r²SCAN run on Rh2Pd2Pt3 (C2/m) finished: magnetization = 0.42 T, DOS spin polarization at EF = -7 %
r2SCAN+U run on Cu2CaLiCl6 (P-1, triclinic) finished: magnetization = 0.051 T
r²SCAN run on FeY3Ca (Pm-3m, cubic) finished: magnetization = 0.005 T, DOS spin polarization at EF = 24 %
r²SCAN run on Pu2AgF8 (C2/m, monoclinic) finished: magnetization = 0.66 T, DOS spin polarization at EF = 100 %
r²SCAN run on Ga2Ba8Ge (C2/m, monoclinic) finished: magnetization = 0.047 T, DOS spin polarization at EF = 72 %
r²SCAN run on NiCoYSi2 (I-4m2, tetragonal) finished: magnetization = 0.21 T, DOS spin polarization at EF = 13 %
r²SCAN run on Ti5Sn2Sb (Pbam) finished: magnetization = 0.091 T, DOS spin polarization at EF = 17 %
r²SCAN run on MnLa2N4 (Pnma, orthorhombic) finished: magnetization = 0.12 T, DOS spin polarization at EF = 100 %
r2SCAN+U+rVV10 run on C12H18Mn3N4O18 (P-1, triclinic) finished: magnetization = 0.12 T
r2SCAN+U run on PuYbO4 (R-3m, rhombohedral) finished: magnetization = 0.31 T
r2SCAN+rVV10 run on C7H7Cl2CuNO (P-1, triclinic) finished: magnetization = 0.056 T
r²SCAN run on CoPt (C2/m) finished: magnetization = 1.07 T, DOS spin polarization at EF = -63 % [expt.: CoPt (L1_0, P4/mmm): saturation magnetisation 1.01 T]